DFT results

formula & system & theory & remark & largest kinetic energy acquired by a recoiling F atom of the target [eV] \\
\hline
m-HfO$_{2}$($\bar{1}$11) fluorinated to 18.3 F atoms/nm² & one impact of a neutral 50 eV Kr atom, polar angle 0°, aim 0.1 Å from highest Hf, trajectory clearing F at 1.8 Å above the top by 0.54 Å and Hf at the top by 0.10 Å, T$_{slab}$ = 0 K & r2SCAN molecular dynamics & one trajectory, not a mean & 19.83 \\